Compound; Space group; Theory; Remark; Result
Sr2NiZn2; C2/m; r²SCAN; -; "states at the Fermi level per eV per atom of its element (Sr 4d) 0.73; states at the Fermi level per eV per atom of its element (Ni 3d) 0.48; states at the Fermi level per eV per atom of its element (Zn 3d) 0.008"
Sr4Pt3Ge; Pmm2; r²SCAN; -; bulk modulus 48 GPa
AgPtPuO₆; P3̄1c; r²SCAN; -; "mean Bader charge (Ag) 0.94 e; mean Bader charge (Pt) 1.63 e; mean Bader charge (Pu) 2.66 e; mean Bader charge (O) -0.87 e"
CoRh₅Ir₂; I4/mmm; r²SCAN; metallic, and in good metals electrons carry most of the heat; "bulk over shear modulus 1.71; longitudinal sound speed 5.90 km/s; transverse sound speed 3.38 km/s; mean sound speed 3.76 km/s; Debye temperature 469 K; minimum lattice thermal conductivity 1.2 W/(m K)"
NbNiCuAl; F4̄3m; r²SCAN; -; "states at the Fermi level per eV per atom of its element (Nb 4d) 1.09; states at the Fermi level per eV per atom of its element (Ni 3d) 0.62; states at the Fermi level per eV per atom of its element (Cu 3d) 0.075; states at the Fermi level per eV per atom of its element (Al 3p) 0.21"
ScPd₉Bi₂; P4/mmm; r²SCAN; -; calculated band gap 0.00 eV
Y₆C₂PSe₃; C2/m; r²SCAN; -; "mean Bader charge (Y) 1.83 e; mean Bader charge (C) -2.33 e; mean Bader charge (P) -1.94 e; mean Bader charge (Se) -1.45 e"
Tl2VBr5; Cmcm; r2SCAN+U+rVV10 shifted to the HSE06 gap; -; "refractive index at 589 nm (along a) 2.33; refractive index at 589 nm (along b) 2.31; refractive index at 589 nm (along c) 2.25"
Zr₅Cu₄Al; P4/mmm; r²SCAN; -; "electrons per atom (filled shells, Zr 4d) 3.2; band centre from the Fermi level (filled shells, Zr 4d) -1.95 eV; electrons per atom (filled shells, Cu 3d) 9.6; band centre from the Fermi level (filled shells, Cu 3d) -3.36 eV; electrons per atom (filled shells, Al 3p) 2.3; band centre from the Fermi level (filled shells, Al 3p) -2.54 eV"
K₃TaI₂Cl₆; C2/m; r2SCAN+rVV10; -; "energy above hull 60 meV/atom; cohesive energy 3.57 eV/atom; density 3.11 g/cm³; formation energy with spin-orbit coupling -1.742 eV/atom"
Na₅Co₃F₁₄; P2₁/c; r2SCAN+U; -; "elastic constant (C11) 88.4 GPa; elastic constant (C12) 17.6 GPa; elastic constant (C13) 31.2 GPa; elastic constant (C22) 90.3 GPa; elastic constant (C23) 32.1 GPa; elastic constant (C33) 69.8 GPa"
SrCoGa₄; Pmma; r²SCAN; -; mean interband ε2 from 800 to 2500 nm 25
FeAuO₄; I4₁md; r2SCAN+U; -; "field gradient Vzz (Fe) 4.79 ×10²¹ V/m²; field gradient's asymmetry (Fe) 0.31"
MnPd₃O₈; R3̄m; r²SCAN; -; "field gradient Vzz (Mn) -2.69 ×10²¹ V/m²; field gradient's asymmetry (Mn) 0.00; quadrupole coupling size (Mn) 21.5 MHz; highest NQR line (Mn) 6.45 MHz"
Au₉Ga₂Bi; P6/mmm; r²SCAN; -; states at the Fermi level 0.25 per eV per atom
K2CrWN4; P1; r²SCAN; -; sizes of spin moments (with spin-orbit coupling, Cr) 1.35 μB
MnGaBrCl4; C2/m; r2SCAN+U+rVV10 shifted to the HSE06 gap; -; "onset of direct absorption at 1 per μm 4.67 eV; calculated onset above band gap 0.29 eV; onset of direct absorption at 10 per μm 5.33 eV; direct absorption at 589 nm 0.00 per μm; efficiency of an ideal solar cell 0.5 μm thick by direct absorption 0.0 %"
Cu₁₂Mo₃O₁₆(SO₄)₅; Pm; r2SCAN+U; -; "electrons per atom (filled shells, Cu 3d) 9.2; band centre from the valence band top (filled shells, Cu 3d) -3.26 eV; electrons per atom (filled shells, Mo 4d) 3.4; band centre from the valence band top (filled shells, Mo 4d) -4.17 eV; electrons per atom (filled shells, S 3p) 1.2; band centre from the valence band top (filled shells, S 3p) -6.77 eV"
Sn₈Bi; I4/mmm; r²SCAN; -; "field gradient Vzz (Bi) 15.9 ×10²¹ V/m²; field gradient's asymmetry (Bi) 0.00; quadrupole coupling size (Bi) 162 MHz; highest NQR line (Bi) 27.0 MHz"
In4AsS3; I4/mmm; r²SCAN; -; "states at the Fermi level per eV per atom of its element (In 5s) 0.30; states at the Fermi level per eV per atom of its element (In 5p) 0.12; states at the Fermi level per eV per atom of its element (As 4s) 0.025; states at the Fermi level per eV per atom of its element (As 4p) 0.19; states at the Fermi level per eV per atom of its element (S 3p) 0.24"
Fr₂BiCuCl₆; Fm3̄m; r2SCAN+rVV10; -; "mean Bader charge (Fr) 0.88 e; mean Bader charge (Bi) 1.65 e; mean Bader charge (Cu) 0.77 e; mean Bader charge (Cl) -0.70 e"
CuZn₂Ta₂O₈; C2/c; r²SCAN; -; "log moment slope with log volume -0.05; hydrostatic bulk modulus 139 GPa"
YScCuAl; F4̄3m; r²SCAN; -; "reflectance (450 nm) 40 %; reflectance (550 nm) 46 %; reflectance (633 nm) 51 %; reflectance (650 nm) 51 %"
PbBi₂O₆; P4₂/mnm; r²SCAN; -; mean interband ε2 from 800 to 2500 nm 6.1